DFT-PBEsol gives the band of the symmetric C-H stretch of CH3 bonded to C (one mode per cell) at the reacting site after the step O-H* + Ru(EtCp)(dmpd) → O-Ru(EtCp)* + Hdmpd (dmpd = 2,4-dimethylpentadienyl) on hydroxylated (1̄11) surface of monoclinic HfO₂ with 2.3 terminal OH/nm² and 2.3 bridging OH/nm² (cell area 1.3 nm²) (remark: the product may have lower forms) an average length of the bonds undergoing the stretching vibration of 1.104 Å.
r2SCAN+rVV10 gives hydroxylated tetragonal SrTiO₃(001) (SrO termination, reconstructed) with Sr-Sr bridging OH and lattice OH, after adsorbing 1.7 HCl per nm² (1.21 nm² surface cell) (remark: a rebuilt layer, which a real surface needn't reach; from a provisional projection) an average Cl–Sr ICOHP of added Cl bonded to 2 Sr of -0.91 eV and an ICOBI-derived mean bond order of Cl–Sr bonds formed by added Cl having 2 Sr in the first coordination shell of 0.14.
ωB97X-D3(BJ) gives the transition state of the gas-phase protolysis Rh(hfac)(CO)2 + HCOOH → Rh(HCOO)(CO)2 + Hhfac (singlet path; Hhfac: hexafluoroacetylacetone (enol), hfac: hexafluoroacetylacetonate) a magnitude of the imaginary wavenumber of 296 1/cm and a net Hirshfeld charge on the first reactant moiety of 0.10 e.
rev-vdW-DF2 gives the band of the torsion of OH bonded to Si (mixed with the antisymmetric Si-O stretch of O bonded to two Si; one mode per cell) at the reacting site after the step O-H* + SiMe3(NC4H8) → O-SiMe2(NC4H8)* + CH4 on hydroxylated (101) face of α-cristobalite SiO₂ with 4.9 OH nm⁻² present as single silanols (cell area 1.6 nm²) (remark: such values missed their lab check in r2SCAN+rVV10; the product may have lower forms) a wave number (harmonic) of 1101 1/cm.
PBEsol on r2SCAN geometries gives an extra Au atom in fluorosilicate glass (SiOF) with 7% F (E_F = E_CBM − E_g/2) (remark: not checked against measurements; the glass is a bond-switching model) a most stable charge state of 1 e.
r2SCAN+rVV10 on r2SCAN geometries gives ordinary-density a-SiO₂ from a bond-switching model, with one extra Ir atom (net charge +2, Fermi energy at midgap, cell average over ground-state sites) (remark: not checked against measurements; the glass is a bond-switching model) a solution energy with respect to elemental bulk Ir of 7.52 eV and an E_sol vs. isolated Ir atom of -0.06 eV.
PBEsol on HSE06 geometries gives a complex of Si incorporated on the Hf sublattice and Al incorporated on the Hf sublattice (Si_Hf–Al_Hf) in ordered Hf₀.₅Zr₀.₅O₂ [Pc] (polar orthorhombic phase, Hf and Zr in alternate (001) planes, charge 0, spin 1/2, about C1 symmetry, nucleus: Zr with 7 O at 2.05 to 2.32 Å, 3.44 Å from the atom with the most spin) (remark: a lower, rearranged state exists; the isotropic part is numerically unsure by about 3 MHz; the isotropic part lacks core polarization) a ⁹¹Zr isotropic hyperfine coupling constant of 3.69 MHz.
r2SCAN-D4//ωB97X-D3(BJ) gives the gas-phase protolysis IrH(CO)4 + HI → IrI(CO)4 + H2 (remark: the same calculation in ωB97M-V missed its lab check on transition metals' reaction enthalpies) a Δ_rH(298 K) of -25.6 kJ/mol.